Computed values

[r²SCAN] Ti3Nb2Ge4 in Pnma: resistivity–mean free path product along the worst axis = 55.5 ×10⁻¹⁶ Ω m²
[r²SCAN] rhombohedral LaMg2Zn2In2 in R-3m: resistivity–mean free path product along the worst axis = 41.1 ×10⁻¹⁶ Ω m²